With r2SCAN+rVV10, we obtain for the band of the antisymmetric C-H stretch of CH3 bonded to N (the higher in wavenumber of 2 such; 3 modes per cell) at the reacting site after the step N-H* + Hf(NMe2)4 → N-Hf(NMe2)3* + HNMe2 on AlN(10-10) with NH2 and H coadsorbed one per site on all first-layer Al and N atoms respectively (slab model with a cell area of 0.9 nm²) (remark: noisy force constants; the product may have lower forms) a bond-projected interatomic force constant in Cartesian coordinates of 28.4 eV/Å².